{"compound": "Ruddlesden-Popper Sr2TiO4 with 2 Al for Ti and 1 O vacancy in 4 formula units", "system": "lowest arrangement found, stress-free, space group Cmmm, the ideal Ruddlesden-Popper cell's axes a ≤ b, single domain at 0 K and fixed strain", "method": "DFT (PBEsol)", "remark": "the same calculation in r2SCAN+rVV10 missed its lab check", "mean static dielectric constant ε_0": 37.0, "total (electronic + ionic) dielectric constant along a": 48.2, "static relative permittivity along the b axis": 49.0, "static relative permittivity along the c axis": 14.0}
{"compound": "vacancy-compensated Gd-doped Pca2₁ HfO2, Gd on 6.25% of cation sites and vacancies on 1.56% of O sites", "system": "(001) film at -1% biaxial strain, one quasi-random Hf30Gd2O63 cell", "method": "DFT-LDA", "remark": "not checked against measurements", "mean strain-clamped static permittivity, electronic plus ionic": 20.8, "static relative permittivity ε_r along the film normal at constant strain": 21.8, "mean electronic dielectric constant": 5.11, "low-frequency dielectric constant along [100], the long axis, at constant strain": 18.4, "ε_22(0), electronic plus ionic, at fixed strain": 22.1, "static dielectric constant along the polar c axis at fixed strain": 21.8}